Q: What does ωB97M-V//ωB97X-D3(BJ) give for gaseous SeH(OMe) (name: hydrido(methoxo)selenium)?
A: The Se 4p AO contribution to the excess-electron MO (optimized anion) is 84 %, the O 2p AO contribution to the excess-electron MO (optimized anion) is 10 % and the root-mean-square orbital radius r_rms of the excess electron (relaxed anion) is 1.7 Å.